Simulation summary

Calculations on SrZn2As2 in Pnma, no. 62 with the study of doping limits (r²SCAN, against HSE06's band edges) yield a p-type pinning level E_pin − E_VBM of -0.81 eV and a depth of the n-type pinning level below the bottom of the conduction band of 0.33 eV.

Calculations on Ag2SnTe2Se in Cmc21, no. 36 with the study of doping limits (r²SCAN+rVV10, against HSE06's band edges) yield a p-type pinning level E_pin − E_VBM of -0.06 eV.